Simulation summary

| compound | space group | system | functional | remark | result |
|---|---|---|---|---|---|
| (100) Rh$_3$Ir surface | I4/mmm, no. 139 | t$_{film}$ = 7.6 Å | r²SCAN | - | mean nearest-neighbour distance 2.618 Å; distance between the top and bottom atomic planes of the slab 5.620 Å; shortest interatomic distance d$_{min}$ 2.603 Å |
| (100) Cu$_4$Pt$_3$ surface | I4/mmm, no. 139 | t$_{film}$ = 4.1 Å | HSE06 | - | calculated E$_{gap}$ 0.0 eV |
| (11-20) SrCsBr$_3$ surface | R3c, no. 161 | t$_{film}$ = 4.2 Å | HSEsol | - | calculated E$_{gap}$ 5.1 eV |
| PtZrSi$_2$ | P2$_1$/m, no. 11 | neutral Si self-interstitial, vs. pure elements, 32 atoms/cell | r2SCAN+D3(BJ)-ATM+SOC | doubtful: it includes the strain energy of another functional's geometry | E$_f$ 3.7 eV |
| Ni$_8$Co$_3$Fe | P-31m, no. 162 | Ni-site Au (next to 3 Fe and 9 Ni), substitution level 1/24 | r²SCAN | - | lattice constant a 4.301 Å; c-axis length 8.141 Å; average nearest-neighbor distance at the 12-coordinate dopant site 2.551 Å; change in average atomic volume 2.065 % |
| Fe6BGe2 | P-62m | - | PBEsol | - | near-Fermi-level density of states (DOS, window half-width ≈ 0.4 eV) 0.675 states/eV per atom; spin polarisation in the vicinity of the Fermi level -45.35 %; highest spin moment of any atom 2.264 μB |
| TiW | R3 | neutral O interstitial, 32-atom cell | PBEsol | doubtful: the average over energy may be far from the value at the Fermi level itself, and can even change the other way | near-Fermi-level density of states (DOS, window half-width ≈ 0.4 eV) 1.021 states/eV per atom |
| CdSc$_2$Se$_4$ | I4$_1$/amd, no. 141 | Sc-site Ti, substitution level 1/8 | PBEsol | - | substitution energy E$_{sub}$ 1.7 eV |
| YMg$_2$As$_2$ | - | (11-20)-oriented film, ~11 Å thick, indexed on the ordered crystal's axes, outermost Mg replaced by Cd | HSE06 | - | work function φ 4.0 eV |
| (100) PdRb$_2$H$_4$ surface | I4/mmm, no. 139 | t$_{film}$ = 9.0 Å | r2SCAN+rVV10 | doubtful: it includes the strain energy of another functional's geometry | E$_{surf}$ 0.3 J m⁻² |
| (101) SnV$_2$ surface | I4/mmm, no. 139 | t$_{film}$ = 6.1 Å | MACE-MPA-0 (machine-learned potential) | - | E$_{surf}$ 1.6 J m⁻² |
| RuCu5 | C2/m | (100) surface, 7.7 Å film | r2SCAN+SOC | - | calculated E$_{gap}$ 0.0 eV |
| (110) CoRhHfSc surface | F-43m, no. 216 | t$_{film}$ = 6.7 Å | HSE06 | doubtful | near-Fermi-level density of states (DOS, window half-width ≈ 0.2 eV) 0.469 states/eV per atom |
| Co$_3$LuB$_2$ | P6/mmm, no. 191 | neutral H interstitial, vs. pure elements, 36 atoms/cell | HSE06 | doubtful: it includes the strain energy of another functional's geometry | E$_f$ -0.1 eV |
| Pt$_3$TeS$_3$Se$_2$ | P3m1, no. 156 | S-site P (site 1 of 3), substitution level 1/12 | HSE06+D3(BJ) | doubtful: it relaxed to a cell whose proportions differ from the given one's by over 8% | near-Fermi-level density of states (DOS, window half-width ≈ 0.4 eV) 0.107 states/eV per atom |
| Au$_4$Pd$_2$Sr | I4/mmm, no. 139 | - | PBEsol | without LO-TO splitting | highest-frequency Γ mode without LO–TO splitting 218 cm-1 |
| Mo$_2$Se$_3$Te | Pm, no. 6 | Mo-site In (next to 2 Mo, 5 Se and 1 Te), substitution level 1/8 | rVV10 | - | near-Fermi-level density of states (DOS, window half-width ≈ 0.4 eV) 0.378 states/eV per atom |
| Ta3MnRu2 | P4/mmm | - | r²SCAN | - | E$_f$ -0.3 eV atom⁻¹ |
| MgSnPAs | I212121 | Bi substituting for Sn, 1 in 8 | PET-OMAD-S (machine-learned potential) | - | substitution energy E$_{sub}$ 1.2 eV |
| B$_6$P$_5$Sb | Cm, no. 8 | P-site S (site 4 of 5), substitution level 1/10 | r2SCAN+rVV10 | - | substitution energy E$_{sub}$ 1.7 eV |
| (11-20) RhMg$_2$Sr surface | R3m, no. 160 | t$_{film}$ = 11.5 Å | LDA | - | near-Fermi-level density of states (DOS, window half-width ≈ 0.2 eV) 0.568 states/eV per atom |
| (11-20) Cr$_3$N surface | P6$_3$22, no. 182 | t$_{film}$ = 11.5 Å | HSE12s | - | work function φ 3.6 eV |
| Cs2Li4AsSb | Pmm2 | Pb substituting for Li (next to 1 As, 3 Li and 2 Sb), 1 in 16 | optB88-vdW | doubtful: it includes the strain energy of another functional's geometry | substitution energy E$_{sub}$ 1.6 eV |
| Pd$_9$Cr$_2$Sb | P4/mmm, no. 123 | neutral Cr vacancy defect, periodic cell with 24 atoms | r²SCAN | - | mean outward relaxation of the nearest neighbours around the defect -0.021 Å; largest atomic shift in the host crystal 0.152 Å |